formula & system & theory & remark & log₁₀ of the net reaction rate per surface site (s⁻¹) at 150 °C, side reactions ignored & log₁₀ of the net reaction rate per surface site (s⁻¹) at 250 °C, side reactions ignored & log₁₀ of the net reaction rate per surface site (s⁻¹) at 350 °C, side reactions ignored & log₁₀ of the net reaction rate per surface site (s⁻¹) at 450 °C, side reactions ignored \\
\hline
amorphous SiO$_2$ with a methylated surface, used as a model of SiOCH, having 2.8 Si-CH$_3$ and 1.4 OH per square nanometer & reaction O-H* + Ru(PhEt)(Et-chd) → O-Ru(Et-chd)(PhEt·H)* (Ru(PhEt)(Et-chd) = (1-ethyl-1,4-cyclohexadiene)(ethylbenzene)ruthenium), 1.45 nm² cell, gas at 10 Pa & transition-state theory on r2SCAN+rVV10 & this method missed its lab check on sticking probabilities; a lower path may exist; one patch of a glass that a learned potential made; the product can fall back, so it assumes a further step that takes 1 s; the slab may have a lower form; with estimated vibrations & -13.1 & -13.7 & -14.1 & -14.4 \\